Calculated properties

| Crystal | Symmetry | Theory | Volume [Å³/atom] |
|---|---|---|---|
| SnSiO4 | Cmmm | PW91 | 10.2 |